Computed values

SiGe5 (space group #4) by PET-MAD-S 1.6 (machine-learned potential) -> θD from elastic constants 351.3 K
MoRu (space group #187), biaxially strained by -1.2% in the (0001) plane by MACE-MPA-0 (machine-learned potential) (remark: without LO-TO splitting) -> highest optical phonon frequency at Γ 122 cm⁻¹
LiVTe2 (space group #166) by r²SCAN -> calculated bandgap energy 0.0 eV
Ta2Ru2Ni3Si8 (space group #160), biaxially strained by +1.5% in the (0001) plane, cell otherwise fixed by DFT-LDA -> DOS near EF (about ±0.4 eV) 0.485 states/eV per atom